Compound & Symmetry & Case & Method & Remark & Result \\
\hline
Ga2Te2Se & Cc & - & r2SCAN+rVV10 & - & convex hull distance ΔE_hull 15 meV atom⁻¹; cohesive energy 3.23 eV/atom; density 5.33 g/cm³; DFT+SOC formation energy -0.470 eV/atom \\
B2 LaCd (100) & - & top layer La, then Cd and, on the other side, top layer Cd, then La & r²SCAN & - & mean specific surface energy 0.97 J m-2; mean tensile surface stress τ (in-plane average) 0.8 N/m \\
LaMg4Rh & Pmma & (100) surface, ending in half a plane of Mg over Mg and LaMgRh & r²SCAN & - & surface energy 0.93 J m-2 \\
HfGe₂O₆ & C2/c & F-for-O substitution, 8f (0.13, 0.49, 0.95) & HSE & further charges may be stable & ε(+/-) − Ev 4.16 eV; Ec − ε(+/-) 1.81 eV \\
AlTiN₂ & P4/mmm & dilute B-for-N substitution & r²SCAN & with a chemical potential of -2.84 eV for the replaced atom & dissolution energy from the elemental solute -0.11 eV \\
h-boron nitride & P6₃/mmc & complex of a Mg-for-B substitution and a C-for-N substitution & HSE & C_N–Mg_B(-2) has rearranged away from the named sites; shallow levels aren't counted & lowest stable q -2 e \\
AgAsSeO6 & P312 & (10-11) surface, ending in 2 O over As and, on the other side, ending in 2 O over Se & r²SCAN & - & mean specific surface energy 0.60 J m-2; mean tensile surface stress τ (in-plane average) 0.2 N/m \\
orthorhombic barium digermanide & - & Ba vacancy defect, Wyckoff position 4c at (0.01, 0.25, 0.19), growth conditions giving the defect its lowest formation energy & r2SCAN with HSE06 band edges & further charges may be stable & defect formation energy with EF halfway between the VBM and CBM 1.79 eV \\
BiSb₂ & Cm & - & r2SCAN+rVV10 & - & layer exfoliation energy 25.4 meV Å⁻²; E_exfoliation 212 meV atom⁻¹; E_exf (unrelaxed layer) 33.6 meV Å⁻² \\
yttrium oxyfluoride (YOF) & Pnma & (101) surface plane, top layer Y, then F & r²SCAN & - & surface energy 1.01 J m-2 \\
double perovskite Sr₂MgReO₆ (001) & - & top layer a half-occupied layer of Sr₂O₂, then MgReO₄ & r²SCAN & - & work function Φ 1.66 eV \\
rock-salt yttrium nitride & Fm3̄m & N self-interstitial, in the growth limit that most favours this defect & r2SCAN with HSE06 band edges & - & defect formation energy with EF halfway between the VBM and CBM 3.44 eV \\
pyrochlore lutetium stannate & - & F-for-O substitution, 48f (0.41, 0.12, 0.12) & r2SCAN with HSE06 band edges & - & ε(+/-) − Ev 3.77 eV; Ec − ε(+/-) 0.65 eV \\
MgZn₇O₈ & Cm & Li-for-Zn substitution, 2a (0.58, 0, 0.67), allowed μi giving the lowest defect ΔHf & r2SCAN with HSE06 band edges & further charges may be stable & defect formation energy with EF halfway between the VBM and CBM 0.78 eV \\
rhodonite (MnSiO3) & P-1 & (01-1) surface, ending in half a plane of O over Mn (out of MnO), O (out of MnO), half a plane of O and Si & r2SCAN+U & - & surface energy 0.69 J m-2 \\
Sc₄In₂O₉ & P3̄c1 & In vacancy defect & r2SCAN with HSE06 band edges & - & free-to-bound emission linewidth at 300 K (electron capture in charge state -2) 0.72 eV \\
SrPdIn₂ & Cmcm & S as a dilute alloying solute & r²SCAN & it replaces In; with a chemical potential of -0.63 eV for the replaced atom & dissolution energy from the elemental solute -1.55 eV \\
1:2 ordered perovskite barium magnesium tantalate & - & Ti-for-Ta substitution, in the growth limit that most favours this defect & r2SCAN with HSE06 band edges & - & defect formation energy with EF halfway between the VBM and CBM -0.51 eV \\
TiSbS₄ & P2/m & - & r2SCAN+rVV10 & - & layer-to-layer distance in the crystal 5.82 Å; minimum interlayer atom–atom distance 3.59 Å \\
Ti₃.₆₆₇V₁.₃₃₃Te₄ & I4/m & chemically disordered alloy & r²SCAN & - & V/N 23.1 Å^3/atom \\
Mg₂OS (001) & Pmmn & top layer MgS, then O, from the bulk band edges & HSE & - & ionization potential (IP) 5.87 eV \\
Mg₄Te₃Se (100) & P4̄m2 & top layer Mg₂TeSe, then Mg₂Te₂ and, on the other side, top layer Mg₂Te₂, then Mg₂TeSe & r2SCAN+rVV10 & - & mean specific surface energy 0.49 J m-2; mean tensile surface stress τ (in-plane average) 0.2 N/m \\
Co₂Pt (001) & C2/m & top layer a half-occupied layer of Co, then Pt & r²SCAN & - & mean in-plane tensile surface stress 2.3 N/m \\
SrCuSF & P4/nmm & F self-interstitial & r2SCAN with HSE06 band edges & further charges may be stable & ε(0/-) − Ev 0.57 eV; Ec − ε(0/-) 2.30 eV \\
calcium thiogallate (CaGa₂S₄) & Fddd & Ga vacancy defect, Wyckoff position 32h (0.09, 0.3, 0.25) & HSE & - & ε(3+/+) − Ev 0.73 eV; Ec − ε(3+/+) 3.22 eV; ε(+/-) − Ev 1.74 eV; Ec − ε(+/-) 2.21 eV; ε(-/3-) − Ev 2.10 eV; Ec − ε(-/3-) 1.85 eV \\
InAlSb2 & I-42d & neutral Al vacancy, Al-rich & r2SCAN+rVV10 & - & ΔEf 2.79 eV \\
Sc3Hf2Si4 & P41212 & (100) surface, ending in Si over half a plane of Sc2Hf2 and ScHfSi & r²SCAN & - & surface energy 1.80 J m-2 \\
potassium orthostannate (K₄SnO₄) & P1̄ & O vacancy defect, 2i, frac. coords. 0.03 0.8 0.88, growth conditions minimizing the defect's E_form & r2SCAN with HSE06 band edges & further charges may be stable & defect formation energy with EF halfway between the VBM and CBM 0.02 eV \\
C₁₈H₁₀N₄O₄Zn (011̄) & P1̄ & top layer a half-occupied layer of C, then H, from the bulk band edges & r2SCAN+rVV10 & - & E_vac − E_CBM 3.45 eV \\
Ag2ZnSiTe4 & I-4 & P on Si's site & r2SCAN+rVV10 with HSE06 band edges & - & free-to-bound emission linewidth at 300 K (electron capture in charge state +1) 0.22 eV \\
SrAgAsO4 & Cmcm & (112) surface, ending in O over O, from the bulk band edges & r²SCAN & - & E_vac − E_CBM 3.47 eV \\
SrAlGe & P6̄m2 & neutral Sr vacancy defect, under strontium-rich conditions & r²SCAN & - & ΔEf 2.11 eV \\